Computed values

At the PBEsol on HSE06 geometries level, gold at the aluminum position in 2H-AlN (charge +1, spin 3/2, about C3v symmetry, nucleus: Al with 4 N at 1.87 to 1.89 Å, 3.17 Å from the atom with the most spin, mean of 6 alike) (remark: the sign means little, as η is near 1) shows an e²qQ/h of ²⁷Al of -2.89 MHz. At the HSE06 level, Ca on Al's site next to Ge on Al's site in alpha-Al2O3 (space group R-3c) (charge -1, spin 1/2, about C3 symmetry, nucleus: Al with 6 O at 1.82 to 1.99 Å, 2.83 Å from the atom with the most spin, mean of 3 alike) (remark: this charge is never the stable one) shows an e²qQ/h of ²⁷Al of 3.59 MHz, an electric field gradient asymmetry parameter of 0.54, an atomic spin population (Voronoi partitioning) of -0.001 electrons and a site-projected net spin of p character (PAW sphere) of -0.001 electrons. At the PBEsol on HSE06 geometries level, the complex formed by aluminum at the silicon position and hydrogen at an interstitial site in zircon (O4SiZr) (charge -1, spin 1/2, about C1 symmetry, nucleus: Al with 4 O at 1.71 to 1.78 Å, part of the defect, 3.86 Å from the atom with the most spin) (remark: this charge is never the stable one) shows an e²qQ/h of ²⁷Al of -11.7 MHz and an atomic spin population (Voronoi partitioning) of 0.000 electrons.